Calculated properties

spodiosite-type Ca₂CrO₄Cl, at a temperature of 300 K by r2SCAN+U → ρc_v 2.17 MJ/(m³ K)
Mg2Rh3O8 in C2/m by r2SCAN → u_rms(Mg) along a at 298 K 0.080 Å, rms displacement u_rms of Mg along [010] at T = 298 K 0.076 Å, square root of the c-axis mean-square displacement (MSD) of Mg at 298 K 0.088 Å, u_rms(Rh) along a at 298 K 0.071 Å, rms displacement u_rms of Rh along [010] at T = 298 K 0.059 Å, square root of the c-axis mean-square displacement (MSD) of Rh at 298 K 0.062 Å
rhombohedral Bi₅Ga₃Cl₁₂ in R3̄c, No. 167 by r2SCAN+rVV10 → vibrational Helmholtz free energy at 50 K 24 meV/atom, vibrational Helmholtz free energy at 100 K 16 meV/atom, vibrational Helmholtz free energy at 200 K -13 meV/atom, vibrational Helmholtz free energy at 298 K -53 meV/atom, vibrational Helmholtz free energy at 600 K -219 meV/atom, vibrational Helmholtz free energy at 1000 K -499 meV/atom
tetragonal Ag₂ZnGeTe₄ in I4̄, No. 82 by r2SCAN+rVV10 → square root of the c-axis mean-square displacement (MSD) of Te at 298 K 0.137 Å, Te RMS displacement ⊥ c at 298 K 0.127 Å
orthorhombic SrAlON in Pca2₁, No. 29, at a temperature of 600 K by r2SCAN → frequency at which the normalised accumulated lattice thermal conductivity for 100 nm crystallites reaches 50% 105 cm^-1, frequency at which the normalised accumulated lattice thermal conductivity for 100 nm crystallites reaches 90% 519 cm^-1
orthorhombic Dy₂SnS₅ in Pbam, No. 55, at a temperature of 600 K by r2SCAN → κph ∥ a 1.3 W m-1 K-1, b-direction phonon thermal conductivity kph 1.8 W m-1 K-1, lattice thermal conductivity κl in the c direction 2.3 W m-1 K-1
rhombohedral barium carbodiimide (BaCN₂) in R3̄m, No. 166 by HSE06 → optical permittivity ε_opt 3.01, refractive index (RI) 1.74, birefringence Δn 0.388, normal-incidence reflectance below the band gap 0.072, electronic polarizability 7.85 Å³ per formula unit
Ti3O5 in C2/m by r2SCAN+U → cV(298 K) 0.669 J/(g K)